Computed values

Compound & Case & Method & r(Ir···C) of the scissile bond in the transition structure [angstrom] & Magnitude of the imaginary vibrational wavenumber at the saddle point, slab kept rigid [1/cm] & net atomic Bader charges summed over the adsorbate in the transition state [e] & ZPE correction to the forward barrier [eV] \\
\hline
reaction Ir(acac)(CO)2* → Ir(acac)(CO)* + CO* on Ir(111) precovered with 5.0 O per nm² & 1.61 nm² cell, acac: acetylacetonate & rev-vdW-DF2 & 3.00 & 42 & 0.05 & -0.02 \\